{"compound": "hydroxylated (0001) surface of wurtzite ZnO with 5.6 bridging OH groups per nm²", "system": "surface O atom (bonded to H and Zn, and to O of the adsorbate; donating an H bond to O; 0.5 Å above the adsorbate-free surface's top heavy atom) beside adsorbed atomic O, at a coverage of 0.92/nm²", "method": "r2SCAN on r2SCAN+rVV10 geometries", "remark": "the slab has an unscreened polarization field; a bond of the surface opens", "O Bader charge (ground state) [e]": -0.76}